Within r²SCAN+D3(BJ)-ATM, Ag4SbBi (F-43m) is found to have a volume of 20.9 Å³/atom.
GaInZn2P2O2 (Pm) (superlattice period 1 + 1) was studied in MACE-MPA-0 (machine-learned potential), where its highest zone-centre vibration of the computed cell equals 388.3 cm⁻¹.
Within r2SCAN meta-GGA, CsKBa2Sb2 (cesium potassium barium antimonide) (P-6m2) (superlattice period 2 + 2) is found to have a hole mass (harmonic mean over directions) of 0.202 m_e, a shear modulus (Hill average) of 14.52 GPa, a Young's modulus (Hill average) of 36.01 GPa, a Poisson's ratio (Hill average) of 0.240, a longitudinal speed of sound in a polycrystal of 3.013 km/s and a transverse speed of sound in a polycrystal of 1.763 km/s.
MnLi2Br2Cl2 (Pmm2) (superlattice period 2 + 2) was studied in PBEsol+DMFT, where its largest lasting moment of a d shell in the paramagnet equals 4.858 μB and its largest instantaneous moment of a d shell equals 4.872 μB.
Within HSE06 hybrid DFT, Hg2Cd2Mg2S4TeSe (Cm) (superlattice period 2 + 2) is found to have an energy of formation of -0.77 eV/atom.
Mg2Sn2SbPAs2 (P1) (1 + 1 superlattice) was studied in HSE06 hybrid DFT, where its calculated band gap equals 1.23 eV.
CaTiSb2 (calcium titanium antimonide) (R-3m) was studied in PET-OMat-S (machine-learned potential), where its volume equals 26.5 Å³/atom.
Ni2B (nickel boride) (I4/mcm) was studied in RPA@r²SCAN, where its energy of formation equals -0.22 eV/atom. Experiment gives it a formation enthalpy of -63.8 kJ/mol, or -0.22 eV/atom (tetragonal, 298 K).
intermetallic Y2NiRh (Pmma) (superlattice period 1 + 1) was studied in DFT (PBEsol), where its volume equals 21.0 Å³/atom.
Within PBEsol+DMFT, intermetallic HfPtNi4 (F-43m) is found to have a calculated band gap of 0.00 eV.
RhNa2SbSe4 (P2_1/m) (superlattice period 2 + 2) was studied in DFT (PBEsol), where its volume equals 22.9 Å³/atom.
intermetallic HfV3 (P4/nmm) was studied in PET-MAD-S 1.6 (machine-learned potential), where its energy of formation equals 0.07 eV/atom.
Within HSE06 hybrid DFT, Mg2ZrTiO6 (magnesium zirconium titanium oxide) (R3) (superlattice period 1 + 1) is found to have a calculated band gap of 5.43 eV.
intermetallic BaAu2AlGa (Pmm2) (superlattice period 1 + 1) was studied in WC, where its energy of formation equals -0.61 eV/atom.
Within r2SCAN meta-GGA, Ba2CPNIBr (Cm) (superlattice period 1 + 1) is found to have a mean electron mass of 1.09 m_e.
intermetallic Hf4Co2NiPt (Pm) (superlattice period 1 + 1) was studied in PBEsol+DMFT, where its largest lasting moment of a d shell in the paramagnet equals 0.105 μB, its largest instantaneous moment of a d shell equals 1.416 μB and its mass enhancement of the quasiparticles equals 1.111.
Within SevenNet-l3i5 (machine-learned potential), Ti2Mo2GeSi (P4mm) is found to have an elastic constant C11 of 203.4 GPa, an elastic constant C12 of 213.2 GPa, an elastic constant C13 of 102.6 GPa, an elastic constant C33 of 326.5 GPa, an elastic constant C44 of 87.36 GPa and a highest zone-centre vibration of the computed cell of 380.9 cm⁻¹.
Within r2SCAN meta-GGA, Co4NiAg (Amm2) is found to have a net moment of 1.36 μB/atom.
Within DFT (PBEsol), Ag2Mg2AsP (P4/nmm) (superlattice period 4 + 4) is found to have a volume of 18.0 Å³/atom.
Within HSE06 hybrid DFT, HfZr2GeO8 (I-4) (superlattice period 1 + 1) is found to have a calculated band gap of 5.93 eV.
ScCoB2 (Amm2) was studied in DFT (PBEsol), where its density of states within about 0.4 eV of the Fermi level equals 0.683 states/eV per atom, its shear modulus (Hill average) equals 72.66 GPa, its Young's modulus (Hill average) equals 187.1 GPa, its highest zone-centre vibration of the computed cell equals 969.8 cm⁻¹, its Poisson's ratio (Hill average) equals 0.288 and its longitudinal speed of sound in a polycrystal equals 7.207 km/s.
Within PET-OMat-S (machine-learned potential), UNi4Sn (F-43m) is found to have an energy of formation of -0.24 eV/atom.
Within DFT (PBEsol), intermetallic WMoRuRh (P4mm) (superlattice period 3 + 3) is found to have a density of states within about 0.4 eV of the Fermi level of 0.783 states/eV per atom.
Within DFT (PBEsol), intermetallic PtMn2Ni2 (P4/n) (superlattice period 2 + 2) is found to have a reflectance at 589 nm of 74.45 %, a refractive index at 589 nm of 2.752, an extinction coefficient at 589 nm of 5.385, a refractive index at 193 nm of 1.105 and an extinction coefficient at 193 nm of 2.006.
Within r2SCAN meta-GGA, intermetallic GdNiSn (P6_3/mmc) is found to have a calculated band gap of 0.00 eV.
ordered Ta2.5Nb2.5Ru (P2/m) (superlattice period 1 + 1) was studied in PET-OMAD-S (machine-learned potential), where its volume equals 16.8 Å³/atom.
Within SOGGA, Na2SiO3 (Cmc21) is found to have a mean electron mass of 0.46 m_e.
Within PET-OMat-S (machine-learned potential), wurtzite-derived Mg2SbN3 is found to have a volume of 13.9 Å³/atom.
Within BEEF-vdW, CuAu-ordered InCuSe2 is found to have an energy of formation of -0.44 eV/atom. In the lab, InCuSe2 (I-42d) shows a formation enthalpy of -200 kJ/mol.
CdMgBeSSe2 (Pmm2) (superlattice period 1 + 1) was studied in PET-OMat-S (machine-learned potential), where its bulk modulus equals 56 GPa.
ScZrN2 (P4/mmm) was studied in PET-OMAD-S (machine-learned potential), where its energy of formation equals -2.08 eV/atom.
Within DFT (PBEsol), RbHSO3 (P-1) is found to have an energy of formation of -1.49 eV/atom.